Simulation summary

Formula; Case; Functional; Remark; Vacuum-level step of the doped film minus that of the undoped film (each as the originally higher-level face minus the other) [eV]
free-standing (101) slab of tetragonal (P42/nmc) HfO₂ with 6 cation layers; indexed on a 3.6 × 3.6 × 5.2 Å cell, with 2 H2O taken up on each face, doped with 2 La for Hf and 1 O vacancy per 45 Å² cell, dopants in the outermost cation layer at the face with the lower vacuum level before doping; LDA on r²SCAN+rVV10 geometries; "not checked against measurements; includes the doped film's leaving its phase; includes a lasting rearrangement of the host; sensitive to the arrangement of H"; 2.26